Relaxed structures from a DFT study of interstitial O near the interface of orthorhombic Hf0.5Zr0.5O2(100) on amorphous SiO2

They can include metastable forms and reference structures, such as a clean host or a free molecule. Learned potentials proposed many of the starting structures, and made any amorphous part.

A periodic cell (Hf25O175Si37Zr25, charge +1, net moment 1 μB), relaxed in r2SCAN:
262
Lattice="11.3069 0 0 0.0483 11.343 0 0 0 25.8547" pbc="T T T"
O 2.831 6.016 0.03
O 11.159 10.289 0.042
O 6.734 1.09 0.176
O 4.707 7.813 0.219
O 9.307 1.893 0.258
O 0.337 6.784 0.278
O 7.157 8.845 0.278
O 2.43 10.869 0.327
O 4.862 4.193 0.425
Zr 9.096 4.148 0.935
Zr 2.427 1.865 0.976
Hf 1.057 4.972 0.951
Zr 4.607 5.958 1.239
Zr 11.314 8.608 1.178
Zr 6.863 10.746 1.311
Hf 10.473 0.631 1.433
Hf 5.895 2.829 1.361
Hf 8.219 7.43 1.38
Hf 3.632 9.558 1.373
O 1.945 8.45 1.75
O 8.815 10.752 1.727
O 4.261 1.602 1.805
O 10.906 3.705 1.824
O 6.55 6.257 1.823
O 2.019 3.436 2.448
O 7.692 3.351 2.424
O 0.955 1.1 2.471
O 9.921 7.948 2.54
O 5.368 10.141 2.504
O 3.198 5.614 2.593
O 8.87 5.649 2.565
O 4.181 7.964 2.737
O 11.057 10.249 2.679
O 6.506 1.069 2.751
O 0.699 6.169 2.899
O 5.299 4.02 3.034
O 7.505 8.692 2.976
O 3.037 10.745 3.021
O 9.797 1.636 3.104
Zr 0.264 2.877 3.632
Zr 7.056 5.137 3.647
Zr 2.421 7.336 3.628
Zr 4.679 0.589 3.704
Zr 9.287 9.713 3.727
Hf 7.976 1.85 4.028
Hf 3.437 4.109 4.003
Hf 10.299 6.327 4.007
Hf 5.693 8.603 4.029
Hf 1.245 10.921 4.007
O 3.492 2.02 4.455
O 10.333 4.265 4.498
O 5.843 6.546 4.479
O 1.263 8.817 4.452
O 8.098 11.124 4.518
O 0.508 1.311 5.041
O 9.587 8.112 5.05
O 7.306 3.587 5.062
O 2.773 5.835 5.088
O 5.072 10.367 5.067
O 1.686 3.581 5.228
O 8.486 5.851 5.216
O 6.173 1.323 5.318
O 3.97 8.097 5.301
O 10.746 10.403 5.266
O 4.68 4.266 5.717
O 0.213 6.542 5.686
O 6.989 8.836 5.696
O 2.489 11.101 5.707
O 9.174 2.032 5.761
Zr 2.318 1.83 6.306
Zr 9.113 4.106 6.313
Zr 4.589 6.357 6.309
Zr 0.092 8.643 6.278
Zr 6.87 10.92 6.315
Hf 10.374 0.65 6.631
Hf 8.142 7.434 6.609
Hf 3.665 9.698 6.636
Hf 5.861 2.909 6.678
Hf 1.371 5.15 6.659
O 6.448 6.239 7.111
O 1.939 8.568 7.117
O 4.154 1.744 7.184
O 10.964 3.988 7.157
O 8.7 10.838 7.169
O 0.842 1.138 7.603
O 9.917 7.958 7.636
O 7.637 3.446 7.726
O 3.15 5.672 7.687
O 5.431 10.242 7.677
O 8.794 5.701 7.85
O 11.05 10.228 7.826
O 2.009 3.404 7.938
O 4.29 7.995 7.884
O 6.549 1.172 7.972
O 0.762 6.271 8.337
O 7.533 8.56 8.336
O 9.78 1.76 8.423
O 5.245 3.965 8.423
O 3.08 10.829 8.382
Zr 6.958 5.229 8.938
Zr 2.523 7.438 8.898
Zr 9.232 9.742 8.902
Zr 4.771 0.647 8.982
Zr 0.195 2.898 8.968
Hf 10.228 6.426 9.195
Hf 1.231 10.832 9.152
Hf 5.717 8.711 9.311
Hf 7.951 1.936 9.367
Hf 3.433 4.043 9.373
O 1.215 8.771 9.636
O 5.705 6.613 9.688
O 10.312 4.359 9.822
O 3.544 1.973 9.999
O 8.294 11.28 9.967
O 0.647 1.22 10.112
O 9.622 8.159 10.236
O 2.741 5.832 10.266
O 5.171 10.47 10.268
O 7.314 3.706 10.419
O 8.426 5.982 10.42
O 10.725 10.39 10.365
O 6.203 1.457 10.641
O 1.612 3.553 10.631
O 3.907 8.215 10.559
O 11.331 6.547 11.019
O 7.043 8.952 10.952
O 4.675 4.299 11.06
O 2.251 10.823 11.128
O 9.179 2.207 11.152
Zr 0.162 8.673 11.447
Zr 2.192 1.541 11.528
Zr 9.051 4.283 11.52
Zr 4.466 6.413 11.471
Hf 10.014 0.413 11.683
Zr 6.759 10.956 11.704
Hf 1.248 5.273 11.875
Hf 8.257 7.562 11.858
Hf 5.91 3.032 12.126
O 6.401 6.394 12.163
O 1.852 8.21 12.289
Hf 3.359 9.512 12.344
O 10.883 3.99 12.525
O 0.286 1.476 12.613
O 8.49 11.108 12.605
O 3.028 5.799 12.86
O 9.928 8.17 12.878
O 11.013 10.321 12.947
O 3.479 0.928 12.969
O 8.787 5.805 13.03
O 5.197 10.354 13.102
O 6.084 1.249 13.165
O 7.45 3.806 13.231
O 4.627 7.752 13.201
O 1.92 3.261 13.261
Si 0.304 2.867 13.416
O 7.312 8.296 13.544
O 4.543 3.393 13.583
Si 6.121 7.253 13.585
Si 4.8 0.46 13.804
O 0.818 5.837 13.8
Si 10.38 9.263 14.016
Si 7.801 5.143 14.167
O 2.717 9.836 14.212
Si 3.176 3.482 14.396
Si 2.298 6.1 14.355
O 6.485 6.028 14.625
O 0.333 8.688 14.828
O 11.099 2.658 14.879
O 9.231 9.569 15.101
O 2.907 4.852 15.197
O 2.562 7.414 15.23
Si 1.895 8.896 15.223
O 4.713 0.563 15.43
O 2.866 2.308 15.467
O 8.643 4.908 15.52
O 0.413 0.222 15.983
Si 11.138 1.711 16.187
Si 4.07 1.738 16.38
O 9.513 7.277 16.437
O 5.124 2.971 16.54
O 9.585 1.524 16.571
Si 9.207 8.874 16.576
Si 9.398 5.69 16.738
O 1.777 9.486 16.751
O 10.79 4.915 17.023
Si 0.525 10.429 17.169
O 0.623 2.572 17.303
O 7.733 9.069 17.273
O 10.421 9.617 17.388
O 7.542 2.83 17.452
Si 6.074 3.355 17.788
O 3.568 1.376 17.887
Si 8.813 1.982 17.907
Si 11.129 3.735 18.098
O 6.111 4.931 18.125
O 8.654 5.488 18.15
O 0.767 11.275 18.534
O 8.336 0.621 18.631
O 9.827 2.962 18.731
Si 7.095 8.794 18.759
Si 7.29 5.676 18.96
O 7.012 7.234 19.036
O 5.533 2.58 19.096
O 5.584 9.264 19.196
O 0.745 4.338 19.253
Si 4.145 1.806 19.363
O 1.434 6.923 19.655
O 8.174 9.505 19.74
Si 8.643 11.03 19.91
Si 0.376 10.913 20.059
O 4.456 0.464 20.17
O 0.619 9.339 20.178
Si 1.169 5.456 20.301
O 3.284 2.709 20.421
O 3.168 8.843 20.422
O 10.145 11.185 20.397
O 7.451 5.096 20.459
Si 1.678 8.226 20.596
Si 4.781 8.958 20.592
O 2.55 5.089 21.032
O 7.598 0.177 21.118
O 1.158 0.45 21.113
O 7.944 1.631 21.098
O 5.059 4.478 21.228
O 5.251 7.577 21.301
Si 3.569 3.94 21.466
O 0.04 5.6 21.47
O 5.179 10.034 21.746
Si 4.684 0.234 21.757
Si 6.545 4.788 21.757
O 1.244 7.825 22.129
O 5.677 1.301 22.463
Si 7.149 1.95 22.49
O 3.31 0.374 22.554
Si 1.736 0.654 22.593
O 7.141 3.542 22.573
Si 0.415 6.537 22.735
O 6.499 5.985 22.846
Si 5.422 7.179 22.853
O 3.439 3.67 23.072
O 1.437 2.138 23.177
O 4.008 6.707 23.493
O 1.535 5.857 23.697
O 10.418 6.783 23.651
O 1.175 10.931 23.669
O 8.014 1.446 23.766
O 5.989 8.379 23.789
Si 2.544 2.858 24.157
Si 2.699 6.707 24.43
O 2.238 8.264 24.821
O 3.347 1.759 25.017
Si 10.182 6.465 25.244
Si 7.917 1.927 25.284
Si 5.744 8.788 25.311
Si 1.109 11.109 25.258
O 1.881 3.587 25.514
O 10.667 4.808 25.513
O 7.421 3.428 25.656
O 0.605 1.24 25.799
O 8.632 5.927 25.797
O 9.681 8.015 25.842
O 5.152 10.231 25.767

A periodic cell (Hf25O175Si37Zr25, charge +2), relaxed in r2SCAN:
262
Lattice="11.3069 0 0 0.0483 11.343 0 0 0 25.8547" pbc="T T T"
O 11.189 10.256 0.027
O 2.895 5.981 0.096
O 6.73 1.063 0.153
O 4.953 7.658 0.241
O 7.287 8.839 0.249
O 9.308 1.87 0.267
O 0.388 6.769 0.277
O 2.461 10.91 0.313
O 4.895 4.141 0.373
Zr 9.118 4.095 0.945
Zr 2.393 1.825 0.996
Hf 1.119 4.988 1.029
Hf 3.594 9.336 1.108
Zr 11.31 8.589 1.176
Hf 5.904 2.774 1.334
Zr 4.654 5.848 1.303
Zr 6.839 10.694 1.268
Hf 10.456 0.597 1.431
Hf 8.24 7.375 1.37
O 8.797 10.732 1.73
O 4.243 1.598 1.774
O 10.926 3.678 1.831
O 6.612 6.183 1.83
O 1.887 8.435 1.839
O 7.672 3.309 2.413
O 5.314 10.067 2.395
O 0.927 1.067 2.462
O 2.014 3.374 2.467
O 9.908 7.916 2.524
O 3.123 5.56 2.583
O 8.899 5.592 2.566
O 6.468 1.017 2.735
O 4.166 7.884 2.665
O 11.038 10.216 2.673
O 0.676 6.136 2.91
O 5.265 4.064 2.966
O 7.487 8.652 2.951
O 3.006 10.705 2.975
O 9.776 1.611 3.097
Zr 4.6 0.504 3.628
Zr 0.237 2.837 3.641
Zr 7.062 5.107 3.643
Zr 2.424 7.32 3.627
Zr 9.263 9.685 3.711
Hf 7.939 1.803 4.018
Hf 3.42 4.071 4.003
Hf 10.288 6.299 4.013
Hf 5.662 8.575 3.966
Hf 1.251 10.871 3.979
O 3.495 1.984 4.445
O 5.817 6.518 4.449
O 10.325 4.24 4.511
O 1.244 8.785 4.473
O 8.08 11.089 4.51
O 0.501 1.267 5.035
O 7.285 3.548 5.048
O 9.565 8.082 5.04
O 5.06 10.326 5.023
O 2.754 5.8 5.088
O 1.673 3.545 5.235
O 8.462 5.823 5.212
O 6.17 1.287 5.327
O 3.937 8.071 5.26
O 10.715 10.373 5.263
O 9.164 2.008 5.746
O 4.676 4.242 5.701
O 0.191 6.519 5.698
O 6.958 8.802 5.67
O 2.485 11.076 5.69
Zr 2.302 1.796 6.293
Zr 9.095 4.075 6.304
Zr 4.57 6.333 6.282
Zr 0.064 8.625 6.271
Zr 6.844 10.885 6.292
Hf 10.36 0.626 6.614
Hf 8.116 7.417 6.592
Hf 3.647 9.672 6.614
Hf 5.845 2.873 6.664
Hf 1.353 5.126 6.654
O 6.423 6.227 7.1
O 1.917 8.556 7.119
O 4.129 1.733 7.186
O 10.94 3.973 7.161
O 8.675 10.829 7.16
O 0.822 1.125 7.61
O 9.882 7.953 7.634
O 7.611 3.429 7.718
O 3.131 5.656 7.68
O 5.397 10.23 7.667
O 8.773 5.685 7.84
O 11.031 10.214 7.829
O 1.98 3.392 7.946
O 4.269 7.978 7.867
O 6.514 1.157 7.984
O 0.741 6.269 8.334
O 7.501 8.562 8.329
O 9.752 1.752 8.418
O 5.222 3.956 8.419
O 3.051 10.814 8.368
Zr 6.929 5.221 8.918
Zr 2.494 7.428 8.879
Zr 9.204 9.749 8.888
Zr 4.732 0.638 8.979
Zr 0.163 2.889 8.961
Hf 10.202 6.428 9.178
Hf 1.207 10.842 9.152
Hf 5.687 8.709 9.293
Hf 7.917 1.93 9.355
Hf 3.412 4.037 9.356
O 5.682 6.615 9.684
O 1.205 8.778 9.655
O 10.304 4.369 9.824
O 3.508 1.97 9.992
O 8.257 11.277 9.96
O 0.593 1.22 10.141
O 9.597 8.164 10.233
O 2.715 5.826 10.259
O 5.125 10.46 10.284
O 7.286 3.708 10.418
O 8.399 5.988 10.397
O 10.697 10.39 10.365
O 1.586 3.55 10.646
O 3.874 8.208 10.55
O 6.174 1.46 10.652
O 7.013 8.96 10.949
O 11.306 6.565 11.02
O 9.161 2.219 11.139
O 4.647 4.301 11.062
O 2.251 10.858 11.117
Zr 0.116 8.687 11.448
Zr 2.16 1.574 11.536
Zr 9.031 4.291 11.497
Zr 4.446 6.405 11.459
Hf 10.015 0.443 11.673
Zr 6.742 10.978 11.704
Hf 8.238 7.569 11.825
Hf 1.217 5.276 11.863
Hf 5.891 3.053 12.133
O 6.382 6.402 12.162
O 1.839 8.252 12.284
Hf 3.378 9.538 12.271
O 10.849 4.013 12.54
O 8.478 11.14 12.594
O 0.252 1.504 12.667
O 2.988 5.833 12.849
O 9.87 8.218 12.891
O 10.987 10.347 12.942
O 3.463 1.007 12.976
O 8.778 5.836 12.989
O 5.158 10.399 13.11
O 6.076 1.28 13.176
O 7.442 3.833 13.238
O 4.609 7.767 13.188
O 1.876 3.305 13.298
Si 0.262 2.903 13.455
O 7.277 8.341 13.52
O 4.521 3.444 13.601
Si 6.101 7.273 13.573
Si 4.776 0.512 13.807
O 0.778 5.895 13.786
Si 10.321 9.318 14.022
Si 7.814 5.181 14.141
O 2.663 9.878 14.13
Si 2.26 6.157 14.34
Si 3.149 3.536 14.408
O 6.51 6.072 14.628
O 0.282 8.746 14.832
O 11.025 2.757 14.929
O 9.193 9.678 15.126
O 2.867 4.917 15.197
O 2.519 7.479 15.207
Si 1.855 8.962 15.178
O 4.699 0.644 15.433
O 2.834 2.382 15.507
O 8.716 4.986 15.466
O 0.354 0.371 16.008
Si 11.052 1.835 16.251
Si 4.064 1.815 16.391
O 9.46 7.414 16.416
O 5.09 3.087 16.53
Si 9.198 9.011 16.621
O 9.517 1.631 16.699
Si 9.413 5.825 16.671
O 1.786 9.618 16.679
O 10.879 5.17 16.964
Si 0.547 10.546 17.155
O 0.493 2.707 17.395
O 7.511 3.029 17.438
O 7.788 9.222 17.433
O 10.453 9.725 17.388
Si 6.013 3.539 17.773
O 3.601 1.43 17.903
Si 8.576 1.966 17.937
Si 0.06 4.096 18.06
O 6.085 5.12 18.102
O 8.644 5.552 18.052
O 0.793 0.042 18.511
O 7.975 0.664 18.642
Si 7.328 5.783 18.939
Si 7.1 8.916 18.898
O 1.177 4.649 19.042
O 5.515 2.728 19.07
O 9.456 2.582 19.249
O 10.128 3.796 19.198
O 7.231 7.349 19.172
O 5.52 9.192 19.241
Si 4.178 1.87 19.377
O 1.588 7.124 19.697
O 7.938 9.774 19.992
Si 0.327 11.035 20.004
Si 8.487 11.282 20.032
O 10.072 11.306 20.148
O 4.604 0.554 20.181
O 0.599 9.471 20.156
Si 1.46 5.63 20.283
O 3.256 2.729 20.423
O 7.497 5.057 20.36
O 3.174 9.016 20.599
Si 1.675 8.415 20.666
Si 4.793 8.954 20.693
O 2.857 5.242 20.961
O 1.029 0.557 21.128
O 7.866 0.794 21.249
O 5.192 4.234 21.287
O 5.249 7.545 21.358
Si 3.641 3.94 21.471
O 0.341 5.613 21.471
Si 6.693 4.606 21.683
Si 4.706 0.257 21.776
O 5.256 10.071 21.786
O 1.14 8.005 22.148
O 7.429 3.285 22.236
Si 7.262 1.695 22.414
O 3.276 0.421 22.464
O 5.704 1.276 22.541
Si 1.701 0.685 22.576
Si 0.52 6.618 22.748
O 6.589 5.801 22.777
Si 5.541 7.035 22.868
O 3.366 3.724 23.059
O 1.411 2.147 23.212
O 4.162 6.655 23.619
O 10.461 6.683 23.613
O 1.189 10.933 23.648
O 8.087 1.362 23.773
O 1.671 6.152 23.774
O 6.221 8.212 23.765
Si 2.522 2.888 24.157
Si 2.868 6.895 24.582
O 3.369 1.799 25.003
O 2.678 8.41 25.142
Si 10.237 6.405 25.212
Si 1.124 11.095 25.239
Si 7.929 1.891 25.266
Si 5.897 8.672 25.258
O 1.875 3.586 25.532
O 10.728 4.779 25.539
O 7.44 3.396 25.625
O 5.216 10.099 25.635
O 0.597 1.219 25.785
O 8.681 5.869 25.784
O 9.723 7.946 25.809

A periodic cell (Hf25O175Si37Zr25, charge +2), relaxed in r2SCAN:
262
Lattice="11.3069 0 0 0.0483 11.343 0 0 0 25.8547" pbc="T T T"
O 9.701 7.986 0.003
O 11.199 10.279 0.023
O 6.738 1.078 0.146
O 2.88 5.997 0.141
O 4.933 7.665 0.247
O 9.305 1.902 0.292
O 0.35 6.779 0.333
O 7.264 8.843 0.257
O 2.466 10.934 0.337
O 4.871 4.141 0.404
Zr 2.408 1.849 0.979
Zr 9.11 4.119 0.975
Hf 1.093 4.977 1
Zr 11.313 8.621 1.188
Hf 3.597 9.369 1.151
Zr 4.66 5.862 1.317
Zr 6.848 10.713 1.263
Hf 10.466 0.619 1.432
Hf 5.908 2.788 1.36
Hf 8.234 7.404 1.408
O 8.807 10.741 1.728
O 4.25 1.593 1.772
O 10.924 3.68 1.837
O 6.609 6.197 1.859
O 1.887 8.449 1.863
O 7.687 3.321 2.443
O 2.027 3.406 2.447
O 5.335 10.085 2.407
O 0.947 1.086 2.46
O 3.182 5.584 2.64
O 8.901 5.612 2.591
O 9.926 7.93 2.553
O 6.484 1.032 2.735
O 4.172 7.913 2.684
O 11.048 10.238 2.678
O 0.702 6.121 2.934
O 5.285 4.048 2.996
O 7.497 8.666 2.976
O 3.021 10.702 2.983
O 9.791 1.615 3.11
Zr 4.62 0.517 3.634
Zr 0.257 2.851 3.641
Zr 2.433 7.322 3.642
Zr 7.07 5.115 3.667
Zr 9.279 9.699 3.725
Hf 7.954 1.814 4.028
Hf 3.432 4.08 4.02
Hf 10.308 6.306 4.024
Hf 5.67 8.585 3.982
Hf 1.264 10.884 3.983
O 3.495 1.985 4.442
O 10.335 4.242 4.52
O 5.827 6.528 4.471
O 1.252 8.795 4.486
O 8.087 11.098 4.516
O 0.513 1.277 5.035
O 5.068 10.335 5.032
O 7.298 3.556 5.07
O 2.76 5.809 5.119
O 9.574 8.094 5.058
O 1.684 3.553 5.238
O 8.477 5.83 5.229
O 6.174 1.296 5.323
O 3.946 8.078 5.276
O 10.727 10.384 5.265
O 4.686 4.247 5.714
O 0.199 6.525 5.715
O 6.965 8.809 5.688
O 2.493 11.079 5.697
O 9.172 2.013 5.758
Zr 2.314 1.8 6.297
Zr 9.11 4.082 6.316
Zr 4.58 6.34 6.298
Zr 0.073 8.632 6.279
Zr 6.855 10.895 6.298
Hf 10.371 0.631 6.618
Hf 8.126 7.422 6.604
Hf 3.657 9.679 6.623
Hf 5.861 2.879 6.671
Hf 1.366 5.131 6.667
O 6.436 6.227 7.114
O 1.926 8.563 7.136
O 4.143 1.734 7.187
O 10.954 3.973 7.173
O 8.688 10.825 7.163
O 0.835 1.124 7.607
O 9.894 7.953 7.648
O 7.628 3.433 7.733
O 3.147 5.655 7.699
O 5.411 10.232 7.672
O 11.043 10.214 7.829
O 1.997 3.39 7.949
O 8.786 5.687 7.856
O 4.279 7.981 7.878
O 6.534 1.157 7.973
O 0.753 6.268 8.349
O 7.511 8.56 8.345
O 9.77 1.748 8.425
O 5.239 3.953 8.426
O 3.068 10.817 8.374
Zr 6.94 5.224 8.931
Zr 2.506 7.426 8.892
Zr 9.218 9.745 8.889
Zr 4.753 0.642 8.977
Zr 0.183 2.882 8.965
Hf 10.213 6.427 9.192
Hf 1.224 10.828 9.151
Hf 5.694 8.71 9.301
Hf 7.933 1.933 9.354
Hf 3.428 4.037 9.362
O 5.687 6.618 9.692
O 1.208 8.765 9.669
O 10.332 4.367 9.845
O 3.531 1.968 10.002
O 8.269 11.274 9.959
O 0.624 1.209 10.128
O 9.605 8.161 10.245
O 2.719 5.821 10.267
O 5.143 10.466 10.286
O 7.306 3.709 10.428
O 8.413 5.982 10.409
O 10.709 10.383 10.36
O 6.191 1.464 10.632
O 1.6 3.535 10.645
O 3.881 8.216 10.565
O 11.307 6.559 11.045
O 7.015 8.953 10.964
O 9.172 2.213 11.137
O 4.668 4.307 11.058
O 2.258 10.838 11.116
Zr 2.182 1.55 11.537
Zr 9.053 4.283 11.51
Zr 4.446 6.408 11.467
Zr 0.116 8.685 11.462
Hf 10.024 0.435 11.66
Zr 6.758 10.976 11.695
Hf 8.238 7.564 11.835
Hf 1.215 5.246 11.857
Hf 5.915 3.052 12.118
O 6.385 6.397 12.169
O 1.853 8.245 12.287
Hf 3.385 9.55 12.307
O 0.276 1.478 12.629
O 10.854 3.973 12.576
O 8.497 11.122 12.585
O 2.985 5.803 12.84
O 9.846 8.25 12.899
O 11.02 10.344 12.931
O 3.473 0.921 12.981
O 8.786 5.832 12.998
O 6.095 1.265 13.138
O 5.196 10.37 13.129
O 7.459 3.822 13.248
O 4.605 7.75 13.203
O 1.898 3.256 13.291
Si 0.287 2.85 13.464
O 7.276 8.324 13.544
O 4.525 3.392 13.57
Si 6.098 7.255 13.586
Si 4.817 0.495 13.807
O 0.783 5.851 13.782
Si 10.313 9.355 14.023
Si 7.82 5.173 14.148
O 2.634 9.827 14.158
Si 2.267 6.098 14.338
Si 3.168 3.485 14.403
O 6.5 6.045 14.629
O 0.242 8.7 14.825
O 11.106 2.606 14.936
O 9.194 9.834 15.09
O 2.892 4.867 15.184
O 2.517 7.42 15.192
Si 1.821 8.88 15.186
O 4.785 0.657 15.427
O 2.88 2.329 15.501
O 8.724 5.028 15.484
O 0.355 0.168 15.968
Si 11.088 1.642 16.233
O 9.025 7.568 16.306
Si 4.14 1.827 16.383
O 5.101 3.15 16.504
O 9.531 1.491 16.634
Si 9.296 6.03 16.624
Si 9.043 9.169 16.578
O 1.752 9.443 16.716
O 11.215 4.57 16.822
O 10.961 5.969 16.771
Si 0.521 10.393 17.165
O 7.552 3.071 17.279
O 0.592 2.375 17.437
O 7.659 9.481 17.394
O 10.382 9.643 17.388
Si 6.096 3.602 17.701
O 3.731 1.413 17.898
Si 8.709 2.138 17.862
O 6.21 5.19 18.033
O 8.787 5.586 18.083
Si 11.193 3.611 18.199
O 0.889 11.203 18.513
O 8.035 0.959 18.716
O 9.761 3.056 18.719
Si 7.417 5.869 18.911
Si 7.039 9.026 18.855
O 5.601 2.829 19.03
O 7.347 7.46 19.049
O 5.441 9.127 19.203
Si 4.316 1.898 19.349
O 0.698 4.305 19.364
O 1.275 6.913 19.702
O 7.802 9.957 19.939
Si 8.443 0.07 20.001
Si 0.31 10.928 19.996
O 10.075 11.294 20.06
O 4.797 0.603 20.162
O 0.494 9.354 20.193
O 3.334 2.703 20.38
O 7.487 5.189 20.368
Si 1.175 5.446 20.379
O 3.072 8.768 20.434
Si 1.551 8.236 20.607
Si 4.681 8.851 20.627
O 2.643 5.131 20.937
O 1.004 0.462 21.121
O 5.102 4.429 21.189
O 7.997 0.871 21.302
O 5.215 7.493 21.342
Si 3.601 3.946 21.42
Si 6.62 4.68 21.636
Si 4.722 0.223 21.739
O 0.175 5.507 21.655
O 5.055 9.986 21.729
O 1.137 7.898 22.144
O 7.265 3.305 22.165
O 3.283 0.495 22.37
Si 7.259 1.719 22.419
Si 1.704 0.678 22.543
O 5.765 1.122 22.588
O 6.539 5.807 22.807
Si 0.466 6.586 22.832
Si 5.492 7.044 22.873
O 3.395 3.696 23.02
O 1.402 2.147 23.167
O 4.102 6.683 23.625
O 10.416 6.759 23.685
O 1.252 10.936 23.657
O 8.117 1.493 23.778
O 6.167 8.235 23.761
O 1.619 6.132 23.862
Si 2.518 2.885 24.117
Si 2.832 6.902 24.621
O 3.353 1.796 24.977
O 2.628 8.418 25.182
Si 1.143 11.114 25.242
Si 7.93 1.936 25.286
Si 10.202 6.438 25.266
Si 5.873 8.682 25.265
O 1.872 3.601 25.489
O 10.701 4.797 25.547
O 7.426 3.43 25.673
O 5.198 10.11 25.652
O 0.604 1.239 25.78
O 8.661 5.898 25.826
